Calculated properties

Crystal  System  Theory  Remark  Result
m-HfO2 (space group P21/c) with substitutional Y at 6.25% and Ti at 3.12% of cation sites plus charge-compensating vacancies at 1.56% of O sites  stress-free, one quasi-random Hf29Y2TiO63 cell  r2SCAN+rVV10  -  monoclinic cell angle 99.2 deg; cell volume per cation 34.53 Å^3
(101) face of alpha-cristobalite SiO2 carrying 4.9 hydroxyls per square nanometre as single silanols  N atom (in C16H36MgN4; bonded to H and 2 C; donating an H bond to O; one of 2 alike) of reacted bis(N,N'-diisopropylacetamidinato)magnesium (turned into C16H36MgN4 (with H2 from the slab, on O)), coverage 0.61 per nm²  r2SCAN ΔSCF on r2SCAN+rVV10 geometries  not checked against measurements; other products may be lower  core-level N 1s binding-energy shift (relative to N bonded to 2 C and Mg in gaseous Mg(iPr-amd)2) 2.31 eV; initial-state part of the N 1s shift (relative to N bonded to 2 C and Mg in gaseous Mg(iPr-amd)2) 2.66 eV; final-state (screening) part of the N 1s shift (relative to N bonded to 2 C and Mg in gaseous Mg(iPr-amd)2) -0.35 eV
SnHI2 + I⁻ channel of DEA to gaseous SnHI3  -  PBE0-D3(BJ)//ωB97X-D3(BJ)  not checked against measurements  reaction threshold energy from thermochemistry at 0 K -0.49 eV
an O vacancy in amorphous Ga2O3  180-atom sample no. 6, Fermi level at the conduction band minimum, against ½O2  DD-PBE0  a learned potential made the glass; not checked against measurements; corrected for the glass's own relaxation  sum of the lowest formation energy and the long-range migration barrier, charge +2 6.27 eV
decomposition of adsorbed CO2 to adsorbed CO and adsorbed O on the nitrogen-terminated (10-11) face of ε-TaN  -  rev-vdW-DF2  this method missed its lab check  Ea from the adsorbed reactant 0.12 eV; apparent activation energy relative to the gas-phase reactant -2.45 eV
reaction Ru(acac)2(CO)2* → Ru(CH3C(O)CHC(CH2)O)(acac)(CO)2* + H* on Ru(0001) precovered with 7.5 H per nm²  1.59 nm² cell, acac: acetylacetonate  harmonic transition-state theory on RPBE//rev-vdW-DF2  any barrier to entering the layer is left out; may be too fast, as any rise to the separated fragments isn't counted  log10(reaction probability per collision from the gas) at 300 °C, site blocking by the layer ignored -16.6
clean TiN(100)  surface Ti atom (bonded to 5 N, and to O of the adsorbate; 0.1 Å below the adsorbate-free surface's top heavy atom; one of 2 alike) beside intact adsorbed tBuCOOH, coverage 0.86 per nm²  r2SCAN ΔSCF on r2SCAN+rVV10 geometries  its lab check passed, but had no case like this; at best metastable, as a reacted form is lower  ΔBE(Ti 2p3/2) vs. the substrate peak 0.10 eV; initial-state Ti 2p3/2 chemical shift referenced to the substrate signal 0.18 eV; final-state contribution to the Ti 2p3/2 core-level shift relative to the substrate peak -0.08 eV
wurtzite Al0.75Sc0.25N with Zn on 8.33% of the cation sites and O on 8.33% of the anion sites  stress-free, one quasi-random Al32Sc12Zn4N44O4 cell, lowest unconstrained path found for polarization reversal in 48 formula units  DFT (PBEsol)  not checked against measurements  barrier height for polarization switching 76.9 meV per formula unit
PF2 adsorbed on Ni-terminated δ-Ni2Si(100) (axes b < a < c)  -  r2SCAN+rVV10//rev-vdW-DF2  the same calculation in rev-vdW-DF2 missed its lab check  E_f [HF(g)/PH3(g)/H2(g) reference] -2.51 eV
H/Si(001)-(2×1) with rebonded SB-type steps  reaction H* + H* → H2(g) (recombinative desorption) at two neighbouring rebonded atoms at a step's foot (Ge-H and Ge-H), 4.73 nm² cell  transition-state theory on RPBE//r2SCAN+rVV10  r2SCAN+rVV10 missed its lab check on barriers  log10 of the rate constant in s⁻¹ at 400 °C 4.3; log10 of the rate constant in s⁻¹ at 600 °C 6.6; log10 of the rate constant in s⁻¹ at 800 °C 8.1; log10 of the rate constant in s⁻¹ at 1000 °C 9.1
isolated system of one neutral chlorine atom and one neutral selenium atom  lowest electronic state found, relative to the separate atoms  scalar-relativistic r2SCAN  not checked against measurements  interaction potential at an internuclear distance of 1.1 Å 67.43 eV; interaction potential at an internuclear distance of 1.2 Å 42.48 eV; interaction potential at an internuclear distance of 1.3 Å 25.79 eV; interaction potential at an internuclear distance of 1.4 Å 14.83 eV; interaction potential at an internuclear distance of 1.5 Å 7.748 eV; interaction potential at an internuclear distance of 1.6 Å 3.233 eV
dissociation step SiH(a) → H(a) + Si(a) on PtSi(011) (Si-terminated, b < a < c)  -  optB88-vdW//rev-vdW-DF2  not checked against measurements  ΔE of reaction with adsorbates at infinite separation -0.29 eV